Compound  Space group  Method  Result
CaAgGa<sub>3</sub>  I-4m2  WC  formation energy -0.41 eV/atom
ReAlGe  P4/nmm  GGA-PBEsol  shear modulus (Hill average) 156.3 GPa; Young's modulus (Hill average) 374.4 GPa; elastic constant C11 372.8 GPa; elastic constant C12 129.5 GPa; elastic constant C13 113.3 GPa